DFT results

With SevenNet-0 (machine-learned potential), we obtain for ordered Cd0.8Zn0.2Se0.4S0.4Te0.2 in No. 5 a volume of 28.1 Å³/atom.